Calculated properties

1. Cu2 Mg1 Si1 Te4 (Pmn21, orthorhombic): MACE-MPA-0 (machine-learned potential) bulk elastic modulus 46 GPa